Within DD-PBE0 on HSE06 geometries, a pair made of Cu in an interstitial position and a Ge substitutional on Si in alpha-quartz SiO2 (charge +2, spin 1/2, about C1 symmetry, nucleus: Cu with 4 O at 1.88 to 2.24 Å, part of the defect and with the most spin) (remark: not checked against measurements) is found to have an e²Qq/h for ⁶³Cu of -91.3 MHz.
A pair made of Cu in an interstitial position and an Y substitutional on Hf in m-HfO2 (charge +1, spin 1/2, about C1 symmetry, nucleus: Cu with 4 O at 1.90 to 1.92 Å and 2 Hf at 2.55 Å, part of the defect and with the most spin) was studied in HSE06 (remark: not checked against measurements), where its e²Qq/h for ⁶³Cu equals 16.1 MHz and its asymmetry parameter of the electric-field-gradient (EFG) tensor equals 0.27.
Within r²SCAN on HSE06 geometries, a Cu substitutional on La in hexagonal La2O3 (space group No. 164) (charge -1, spin 1/2, about Cs symmetry, nucleus: Cu with 4 O at 1.93 to 2.12 Å and 2 La at 3.20 Å, part of the defect and with the most spin) (remark: not checked against measurements) is found to have an e²Qq/h for ⁶³Cu of 23.1 MHz.